Ca2Pd3Sn (R-3m)
functional: r2SCAN
shortest Pd–Sn bond length: 2.71 Å
shortest Ca–Pd bond length: 3.12 Å

orthorhombic Sn3AuTi12 (Pmmm, no. 47)
functional: r2SCAN
minimum Ti–Ti interatomic distance: 2.46 Å
shortest Ti–Au bond length: 2.83 Å
shortest Ti–Sn bond length: 2.91 Å

tetragonal Sn3Y2 (P4/m, no. 83)
functional: r2SCAN
minimum Sn–Sn interatomic distance: 3.01 Å
shortest Y–Sn bond length: 3.05 Å

monoclinic AlAg3Ba3 (C2/m, no. 12)
functional: r2SCAN
shortest Ag–Al bond length: 2.63 Å
minimum Ag–Ag interatomic distance: 2.96 Å
shortest Ba–Ag bond length: 3.41 Å

hexagonal Sm3WO9B (P63, no. 173)
functional: r2SCAN
shortest B–O bond length: 1.37 Å
shortest W–O bond length: 1.87 Å
shortest Sm–O bond length: 2.31 Å

tetragonal Al2AgIr2MnTi2 (P-4m2, no. 115)
functional: r2SCAN
shortest Ti–Ir bond length: 2.58 Å
shortest Ti–Mn bond length: 2.58 Å
shortest Ir–Al bond length: 2.61 Å
shortest Mn–Al bond length: 2.61 Å
shortest Ag–Al bond length: 2.68 Å

trigonal SnP3O9 (P312, no. 149)
functional: r2SCAN
shortest P–O bond length: 1.47 Å
shortest Sn–O bond length: 2.03 Å

rhombohedral Sn2AgKI6 (R3, no. 146)
functional: r2SCAN+rVV10
shortest Sn–I bond length: 3.03 Å
shortest Ag–I bond length: 3.05 Å
shortest K–I bond length: 3.39 Å

orthorhombic Pu2CoHgO8 (Cmmm, no. 65)
functional: r2SCAN+U
shortest Pu–O bond length: 1.86 Å
shortest Co–O bond length: 1.95 Å
shortest Hg–O bond length: 2.04 Å

Zr6GaSn2 (P-62m)
functional: r2SCAN
shortest Zr–Ga bond length: 2.72 Å
shortest Zr–Sn bond length: 2.97 Å

monoclinic MoV2Te5Se (Cm, no. 8)
functional: r2SCAN+rVV10
shortest V–Se bond length: 2.51 Å
shortest Mo–Se bond length: 2.53 Å
shortest V–Te bond length: 2.71 Å

Tl2AgI3 (R-3)
functional: r2SCAN+rVV10
shortest Ag–I bond length: 2.78 Å
minimum Ag–Ag interatomic distance: 3.10 Å
shortest Tl–I bond length: 3.42 Å